When Rb$_2$CePa$_2$Te$_6$ (C2/m) is calculated with hybrid DFT (HSE06), the theoretical VBM–CBM gap is 0.06 eV.
We ran hybrid DFT (HSE06) on Na$_3$Mn$_2$TaS$_6$ (C2/m) and found that its theoretical VBM–CBM gap is 1.55 eV.
We ran hybrid DFT (HSE06) on Fr$_2$KLuI$_6$ (Fm-3m) and found that its theoretical VBM–CBM gap is 4.57 eV.
We ran hybrid DFT (HSE06) on InGaF$_4$ (C2/m) and found that its theoretical VBM–CBM gap is 3.32 eV.
When Ag$_2$NiRhO$_4$ (P2/m) is calculated with hybrid DFT (HSE06), the theoretical VBM–CBM gap is 0.00 eV.
We ran r2SCAN+rVV10 on C$_{17}$H$_{12}$I$_2$N$_2$O$_2$ (C2) and found that its theoretical VBM–CBM gap is 2.00 eV.
We ran hybrid DFT (HSE06) on AuO (P2$_1$/c) and found that its theoretical VBM–CBM gap is 1.17 eV.
When tetragonal Ba2ThF8 (I4/mmm, No. 139) is calculated with hybrid DFT (HSE06), the theoretical VBM–CBM gap is 8.83 eV.
When KSbO3-type Bi$_3$Ir$_3$O$_{11}$ is calculated with hybrid DFT (HSE06), the theoretical VBM–CBM gap is 0.00 eV.
We ran hybrid DFT (HSE06) on CsMo$_3$Se$_3$ (P6$_3$/m) and found that its theoretical VBM–CBM gap is 0.00 eV.
When Sr2Ca7 (P-62m) is calculated with DFT (r2SCAN), the theoretical VBM–CBM gap is 0.00 eV.
When reppiaite (Mn$_5$V$_2$O$_8$(OH)$_4$) is calculated with hybrid DFT (HSE06), the theoretical VBM–CBM gap is 2.96 eV.
We ran DFT (r2SCAN) on Mg$_2$Ni$_3$Ge (P6$_3$/mmc) and found that its theoretical VBM–CBM gap is 0.00 eV.
When EuB$_2$Se$_4$ (I422) is calculated with hybrid DFT (HSE06), the theoretical VBM–CBM gap is 1.87 eV.
When NdHoCl$_3$ (C2/m) is calculated with hybrid DFT (HSE06) (remark: 4f levels left out), the theoretical VBM–CBM gap is 1.13 eV.
When YScAsSe (R3m) is calculated with DFT (r2SCAN), the theoretical VBM–CBM gap is 0.00 eV.
We ran hybrid DFT (HSE06) on Ba$_3$GeSe$_5$ (Pnma) and found that its theoretical VBM–CBM gap is 2.35 eV.
We ran hybrid DFT (HSE06) on LiAgS (Fddd) and found that its theoretical VBM–CBM gap is 2.23 eV.
We ran hybrid DFT (HSE06) on Ba$_2$ScMoO$_6$ (I4/mmm) and found that its theoretical VBM–CBM gap is 1.12 eV.
When C$_{14}$H$_{18}$Ag$_2$Br$_4$N$_2$ (P2$_1$/c) is calculated with r2SCAN+rVV10, the theoretical VBM–CBM gap is 2.07 eV.
When YRhSb$_2$ (P4/nmm) is calculated with hybrid DFT (HSE06), the theoretical VBM–CBM gap is 0.00 eV.
When Ba$_2$EuIrO$_6$ (C2/m) is calculated with hybrid DFT (HSE06), the theoretical VBM–CBM gap is 0.76 eV.
When sodium diuranate (C2/m) is calculated with hybrid DFT (HSE06), the theoretical VBM–CBM gap is 3.63 eV.
We ran hybrid DFT (HSE06) on Cs$_2$MgPuBr$_6$ (Fm-3m) and found that its theoretical VBM–CBM gap is 1.32 eV.
When AgGaSn$_3$ (C2/m) is calculated with hybrid DFT (HSE06), the theoretical VBM–CBM gap is 0.00 eV.
When Ta$_6$Nb$_3$Te$_2$S$_3$ (P2$_1$/m) is calculated with hybrid DFT (HSE06), the theoretical VBM–CBM gap is 0.00 eV.
When NiPd$_5$Pt$_2$ (I4/mmm) is calculated with hybrid DFT (HSE06), the theoretical VBM–CBM gap is 0.00 eV.
We ran DFT (r2SCAN) on AgS$_2$ (Cc) and found that its theoretical VBM–CBM gap is 1.82 eV.
When Y$_2$Pt$_3$InGa$_4$ (P-4m2) is calculated with DFT (r2SCAN), the theoretical VBM–CBM gap is 0.00 eV.
We ran hybrid DFT (HSE06) on MnSbO$_4$ (Pbcn) and found that its theoretical VBM–CBM gap is 2.18 eV.
We ran hybrid DFT (HSE06) on Pr$_6$MoO$_{12}$ (R-3) (remark: 4f levels left out) and found that its theoretical VBM–CBM gap is 3.51 eV.
We ran DFT (r2SCAN) on Sc$_4$Ag (I4/mmm) and found that its theoretical VBM–CBM gap is 0.00 eV.